At the PBE+D3(BJ) level, Zn4Te3S (space group Cm, No. 8) (P1 order with 46% unlike pairs) shows a calculated energy gap of 1.11 eV.